crystal, space group, theory, lowest optical-branch frequency at the BZ center (negative for an imaginary mode) [cm-1]
manganese diantimonide, I4/mcm, DFT (PBEsol), 91.41